vdW-DF-cx predicts that trigonal CoRuNiSi6 in P3m1 has a N(E) within ~0.2 eV of EF of 0.354 states/eV per atom.